- Cu in Fm-3m, adsorbed atomic Si on the (111) surface, unreconstructed, with the A step (close-packed, with a square microfacet), on the vicinal (557) surface with terraces 12.4 Å wide, one Si per 7.6 Å of step, with Si in the terrace's middle, in an hcp hollow, bonded to 3 Cu of the terrace: RPBE on rescaled PBEsol geometries (remark: not checked against measurements) energy relative to the most stable terrace site 0.03 eV
- molybdenum in No. 229, adsorbed Si* on the (110) facet, Si adsorbed at the step of unreconstructed (5 4 -1) (step line along [1-11], 11.5 Å terraces), one per 8.1 Å of step, bonded to 2 Mo of the step foot, 1 Mo of the terrace and 1 Mo of the step edge: RPBE on rescaled PBEsol geometries (remark: not checked against measurements) energy relative to the most stable terrace site -0.69 eV
- aluminum in No. 225, adsorbed Cl* on the (111) facet, step-bound Cl* with 1 Al of the edge row in its first shell, 1 Cl* per 8.5 Å of close-packed B step (triangular microfacet), unreconstructed vicinal (332), 13.1 Å terraces: RPBE on rescaled PBEsol geometries (remark: not checked against measurements) energy relative to the most stable terrace site -0.36 eV